Calculated properties

Q: What does DFT (PBEsol) give for a single Ti atom adsorbed on the Rh(111) surface at a biaxial tensile strain of 1.5%?
A: The nearest-neighbour distance to Rh at the preferred adsorption site is 2.29 angstrom, the adatom height at the lowest-energy site, relative to the outermost atom of the clean surface is 1.63 angstrom, the Bader charge at the most stable site is 1.15 e, the adatom local spin magnetic moment, magnitude, by Hirshfeld analysis at the energetically most favourable site is 0.00 μB and the hcp−fcc hollow-site energy difference is -0.257 eV.

Task: estimate the TASK result for defect complex of an oxygen vacancy and an added nitrogen atom near the a-SiO2/a-InGaZnO4 heterointerface (model 2) (z = 6.6 Å into amorphous InGaZnO4, with z = 0 at interface 1) (remark: one site in one model; shallow levels aren't counted; the passivant doesn't stay bonded at the defect; the defect moves or rebonds away from this site; includes a wider rearrangement of the stack; a more oxidized form may be more stable).
Answer: thermodynamically stable charge state with EF at the valence band maximum of amorphous InGaZnO4 5 e

Q: What does DD-RSH-CAM give for the Ta_Cd defect in cubic cadmium(II) telluride?
A: The distance between Ta and its nearest neighbor Te in the +3 charge state is 2.61 angstrom, the Ta displacement from the ideal lattice site, charge state +3 is 0.05 angstrom, the distance between Ta and its nearest neighbor Te in the +2 charge state is 2.68 angstrom, the Ta displacement from the ideal lattice site, charge state +2 is 0.04 angstrom, the distance between Ta and its nearest neighbor Te in the +1 charge state is 2.72 angstrom and the Ta displacement from the ideal lattice site, charge state +1 is 0.05 angstrom.

Q: What does hybrid DFT (HSE06) give for the Co_Ge defect in germanium-I (uncharged, spin magnetic moment 1 μB) (remark: from a small supercell, whose images affect the defect strongly)?
A: The on-site force constant of Co along the softest direction is 9.1 eV/Å², the intermediate principal value of the onsite force-constant tensor Φii of the cobalt atom is 9.1 eV/Å² and the on-site force constant of Co along the stiffest direction is 11.2 eV/Å².

Q: What does r²SCAN on r²SCAN+rVV10 geometries give for adsorbed atomic S on bare Mo(110) (coverage 0.89 per nm²)?
A: The WF after adsorption is 4.68 eV.

Task: estimate the hybrid DFT (HSE06) result for the (As_Si + F_C) complex in 4H-carborundum (4H polytype, charge +1, spin 1/2, on the hexagonal site of Si and the quasi-cubic site of C, about C1 symmetry, nucleus: F with 2 Si at 1.77 Å, part of the defect, 2.59 Å from the atom with the most spin).
Answer: spin-up minus spin-down electron count in the atom's Voronoi cell 0.068 electrons, spin-up minus spin-down s occupation in the atom's PAW sphere 0.004 electrons and p-orbital spin population in the atom's PAW sphere 0.015 electrons

Task: estimate the LAK on r²SCAN geometries result for a Zn atom (bonded to 4 O; 3.42 Å from the defect) at interstitial H (charge -1; as H on metal; nearest metals Zn at 1.7 Å, In at 1.9 Å, In at 2.8 Å, Zn at 2.8 Å and Zn at 2.9 Å) in amorphous indium-zinc oxide (1:5 In:Zn) (remark: such values missed their lab check; a learned potential made the glass; usually not the lowest form at this charge).
Answer: ⁶⁷Zn quadrupole coupling C_Q (eQV_zz/h) -25.6 MHz

Q: What does DFT (r2SCAN) give for an In atom (bonded to 5 O; 3.66 Å from the defect) at interstitial H (charge +1; as a hydroxyl; nearest metals Zn at 2.4 Å, Zn at 2.4 Å, Zn at 2.5 Å, Zn at 2.5 Å and In at 3.0 Å) in amorphous indium-zinc oxide (1:3 In:Zn) (remark: such values missed their lab check, which had only other elements; a learned potential made the glass; includes a lasting rearrangement of the glass; the sign means little, as η is near 1)?
A: The quadrupole coupling constant C_Q of ¹¹⁵In is -55 MHz and the electric field gradient asymmetry parameter is 0.90.